La$_{5}$Sn$_{2}$Ge (Pbam, no. 55) by DFT (r2SCAN) -> average DOS within approximately ±0.4 eV of the Fermi level 0.902 states/eV per atom
Ta$_{2}$NbW$_{4}$ (Cm, no. 8), substitutional vanadium impurity at the Ta site (8-fold site), 1 in 8 by DFT (PBEsol) -> average DOS within approximately ±0.4 eV of the Fermi level 0.658 states/eV per atom
Mn3Fe6CoPt2 (Pmm2) by DFT (r2SCAN) -> average DOS within approximately ±0.4 eV of the Fermi level 0.762 states/eV per atom, DOS spin polarization near E$_{F}$ -50.02 %, maximum atom-resolved spin moment 3.432 μ_B
Ca$_{5}$InGa$_{2}$ (Fmmm, no. 69), neutral Ca self-interstitial, 32-atom cell by hybrid DFT (HSE06) -> average DOS within approximately ±0.4 eV of the Fermi level 0.509 states/eV per atom
Ca$_{2}$BN (C2/m, no. 12), neutral Ca self-interstitial, 24-atom cell by DFT (r2SCAN) -> average DOS within approximately ±0.4 eV of the Fermi level 0.339 states/eV per atom
ZrTiSn2S8 (P2/m), Sb substituting for S (next to 2 Sn and 1 Zr), 1 in 16 by DFT (LDA) -> average DOS within approximately ±0.4 eV of the Fermi level 0.245 states/eV per atom
Sr$_{2}$Cu$_{3}$InSn$_{4}$ (C222, no. 21), substitutional Y impurity at the Sr site, 1 in 6 by DFT (PBEsol) -> average DOS within approximately ±0.4 eV of the Fermi level 0.297 states/eV per atom
SrRuP (P4/nmm, no. 129), neutral Ru self-interstitial, 24-atom cell by hybrid DFT (HSE06) -> average DOS within approximately ±0.4 eV of the Fermi level 0.414 states/eV per atom
BaAuCu (P-6m2), Zn substituting for Au, 1 in 8 by DFT (PBEsol) (remark: doubtful) -> average DOS within approximately ±0.4 eV of the Fermi level 0.437 states/eV per atom
Ca$_{2}$Ir$_{3}$PdGe$_{4}$ (P$\bar{4}$m2, no. 115), neutral B at an interstitial site, 30-atom cell by rev-vdW-DF2 -> average DOS within approximately ±0.4 eV of the Fermi level 0.475 states/eV per atom
TaNbW2 (Fm-3m) by HSE12s -> average DOS within approximately ±0.4 eV of the Fermi level 0.694 states/eV per atom
L12 AuCu3 (Pm-3m), Be substituting for Cu, 1 in 24 by DFT (PBEsol) (remark: doubtful) -> average DOS within approximately ±0.4 eV of the Fermi level 0.304 states/eV per atom
Ba2MgIrO6 (Fm-3m) by DFT (r2SCAN) (remark: not the ground state) -> average DOS within approximately ±0.4 eV of the Fermi level 0.172 states/eV per atom, DOS spin polarization near E$_{F}$ 64.92 %, maximum atom-resolved spin moment 1.535 μ_B
MgLaCuGa (F$\bar{4}$3m, no. 216), substitutional Ag impurity at the Mg site, 1 in 8 by DFT (PBEsol) -> average DOS within approximately ±0.4 eV of the Fermi level 0.427 states/eV per atom
W$_{5}$Si$_{3}$ (C2/c, no. 15), substitutional Zr impurity at the W site (15-fold site), 1 in 20 by hybrid DFT (HSE06) -> average DOS within approximately ±0.4 eV of the Fermi level 0.377 states/eV per atom
B2 NpTe, substitutional Se impurity at the Te site, 1 in 16 by DFT (LDA) -> average DOS within approximately ±0.4 eV of the Fermi level 3.104 states/eV per atom, DOS spin polarization near E$_{F}$ 84.46 %, net spin magnetic moment per cell 74 μ_B, maximum atom-resolved spin moment 4.001 μ_B